DFT results

Cs₂H₄KNa (P2/m) was studied in r2SCAN, where its ΔE(VB1–VB2) equals 0.08 eV.
Within r2SCAN+U+rVV10, Cl₈K₂MnTl (P-1) is found to have a NV (300 K) of 2.8e+20 cm^-3, a valence-band separation Ev1 − Ev2 within the VBM spin channel of 0.33 eV and an energy spacing ΔE between the α- and β-spin valence-band tops of 0.44 eV.
CoNiPt2 (Pmmm) was studied in r2SCAN, where its imaginary part of the interband dielectric function at 0.5 eV equals 62, its imaginary part of the interband dielectric function at 0.75 eV equals 51, its imaginary part of the interband dielectric function at 1 eV equals 44, its imaginary part of the interband dielectric function at 1.25 eV equals 39, its imaginary part of the interband dielectric function at 1.5 eV equals 34 and its imaginary part of the interband dielectric function at 2 eV equals 27.
Within r2SCAN, RaSrPb2O6 (Pmc21) is found to have a heat of formation of -1.87 eV/atom.